First-principles data

ordered Ta₀.₅Nb₀.₅AsSb₀.₂₅P₀.₇₅ (Cm) ((010) plane strained biaxially by -1.5%, remaining dimensions unchanged) was studied in GGA-PBEsol, where its E(ε) − E(0) equals 10.32 meV atom⁻¹ and its mean biaxial stress (tension positive) equals -6.341 GPa.